Computed values

binary-encounter-Bethe (BEB) theory on Hartree-Fock orbitals with an ωB97M-V threshold run on gaseous ZnEt(OMe), name: ethyl(methoxo)zinc (remark: not checked against measurements) finished: σ_ion (total, electron impact, 10 eV) = 0.0869 Å², σ_ion (total, electron impact, 12 eV) = 0.509 Å², σ_ion (total, electron impact, 15 eV) = 1.56 Å², σ_ion (total, electron impact, 20 eV) = 4.15 Å², σ_ion (total, electron impact, 30 eV) = 8.10 Å², σ_ion (total, electron impact, 50 eV) = 11.7 Å²
binary-encounter-Bethe (BEB) theory on Hartree-Fock orbitals with an ωB97M-V threshold run on gaseous CrO, name: chromium monoxide (remark: not checked against measurements; Hartree-Fock's electronic state may differ from DFT's) finished: σ_ion (total, electron impact, 10 eV) = 0.309 Å², σ_ion (total, electron impact, 12 eV) = 0.627 Å², σ_ion (total, electron impact, 15 eV) = 1.13 Å², σ_ion (total, electron impact, 20 eV) = 2.12 Å², σ_ion (total, electron impact, 30 eV) = 3.38 Å², σ_ion (total, electron impact, 50 eV) = 4.41 Å²